Simulation summary

bare RuAl(110), intact adsorbed Zr(NMe2)4, coverage 1.00 per nm² by r2SCAN on r2SCAN+rVV10 geometries => Φ_(surface+adsorbate) 3.49 eV